CoRh4Ir5 (space group P4/mmm), (110) face, 7.6 Å thick film by DFT-PBEsol => specific surface energy 3.14 J m⁻²
AlCr (space group Imma), (110) face, 6.1 Å thick film by PBEsol+SOC (remark: doubtful) => specific surface energy 2.48 J m⁻²
Ga2Zn2Cu7 (space group Imm2), (010) face, 10.8 Å thick film by MS-B86bl (remark: doubtful: it includes the strain energy of another functional's geometry) => specific surface energy 1.26 J m⁻²
CrCoP2 (space group P2_1/m), (001) face, 17.3 Å thick film by N12 (remark: doubtful: it includes the strain energy of another functional's geometry) => specific surface energy 2.25 J m⁻²
AuNaSe2 (space group P2_1/c), (010) face, 16.7 Å thick film by PET-OMAD-S (machine-learned potential) => specific surface energy 0.66 J m⁻²
brannerite Ti2UO6, (010) face, 5.6 Å thick film by MACE-MPA-0 (machine-learned potential) => specific surface energy 0.80 J m⁻²
Ag2SrTe2 (space group P-3m1), (11-20) face, 9.3 Å thick film by SevenNet-l3i5 (machine-learned potential) => specific surface energy 0.30 J m⁻²
AgLa3O6 (space group P2/m), (110) face, 12.7 Å thick film by HSEsol (remark: doubtful: it includes the strain energy of another functional's geometry) => specific surface energy 0.75 J m⁻²
Sc2YS3 (space group P-3m1), (11-20) face, 3.7 Å thick film by MACE-MPA-0 (machine-learned potential) => specific surface energy 0.86 J m⁻²
Cu2AgNi (space group R3m), (11-20) face, 7.9 Å thick film by EAM (force field) => specific surface energy 1.37 J m⁻²
Mo2C (space group Pbcn), (110) surface, 11.1 Å film by DFT-PBEsol => specific surface energy 3.21 J m⁻²
Os2B3 (space group P6_3/mmc), (10-10) face, 5.1 Å thick film by PET-MAD-S 1.6 (machine-learned potential) => specific surface energy 2.90 J m⁻²
YB (space group Cmcm), (100) face, 5.3 Å thick film by DFT-PBEsol => specific surface energy 1.79 J m⁻²
FeSb2 (space group Pnnm), (010) face, 12.9 Å thick film by MACE-MPA-0 (machine-learned potential) => specific surface energy 0.88 J m⁻²
V2MoAu (space group P4/nmm), (101) surface, 9.0 Å film by r²SCAN+SOC (remark: doubtful: it includes the strain energy of another functional's geometry) => specific surface energy 2.60 J m⁻²
InZnAgPd (space group F-43m), (110) face, 9.0 Å thick film by DFT-PBEsol => specific surface energy 0.92 J m⁻²
Al3Cu2Co (space group P3m1), (11-20) face, 4.1 Å thick film by PET-OMat-S (machine-learned potential) => specific surface energy 1.46 J m⁻²
In2TiF6 (space group C2/m), (010) surface, 15.0 Å film by DFT-r2SCAN => specific surface energy 0.14 J m⁻²
NiPd3PtFe5 (space group P4mm), (110) face, 3.7 Å thick film by DFT-HSE06 (remark: doubtful: it includes the strain energy of another functional's geometry) => specific surface energy 1.69 J m⁻²
AuCuRb2Cl6 (space group I4/mmm), (100) face, 14.0 Å thick film by r²SCAN+D3(BJ) => specific surface energy 0.26 J m⁻²
Al2SrGe2O8 (space group P-3), (11-20) face, 8.0 Å thick film by DFT-HSE06 => specific surface energy 1.35 J m⁻²
galena (PbS), (110) face, 8.3 Å thick film by DFT-PBEsol => specific surface energy 0.36 J m⁻²
FePSe (space group P2_1/c), (001) face, 5.3 Å thick film by PET-OMAD-S (machine-learned potential) => specific surface energy 0.86 J m⁻²
MoPt2 (space group Immm), (110) surface, 6.8 Å film by PET-OMat-S (machine-learned potential) => specific surface energy 1.97 J m⁻²
GaRu4Ti5 (space group P4/mmm), (110) face, 6.5 Å thick film by DFT-HSE06 (remark: doubtful: it includes the strain energy of another functional's geometry) => specific surface energy 2.56 J m⁻²
Zn3Co2Hf3 (space group P-62m), (10-10) face, 5.8 Å thick film by DFT-PBEsol => specific surface energy 2.38 J m⁻²
Ag2AsS3 (space group Imm2), (010) face, 17.1 Å thick film by DFT-HSE06 (remark: doubtful: it includes the strain energy of another functional's geometry) => specific surface energy 0.19 J m⁻²
RuSc4Mg3 (space group P4/mmm), (110) face, 9.1 Å thick film by DFT-PBEsol => specific surface energy 1.31 J m⁻²
Bi2In2Ba2P (space group C2/m), (010) face, 10.8 Å thick film by DFT-HSE06 (remark: doubtful: it includes the strain energy of another functional's geometry) => specific surface energy 0.54 J m⁻²
BaMn2Bi2 (space group I4/mmm), (100) surface, 9.1 Å film by MACE-MPA-0 (machine-learned potential) (remark: not the ground state) => specific surface energy 0.49 J m⁻²
AuPdPt2Mg4 (space group R-3m), (10-10) face, 5.2 Å thick film by PET-OMat-S (machine-learned potential) => specific surface energy 1.17 J m⁻²
WV (space group P4/nmm), (001) face, 12.2 Å thick film by DFT-r2SCAN => specific surface energy 4.09 J m⁻²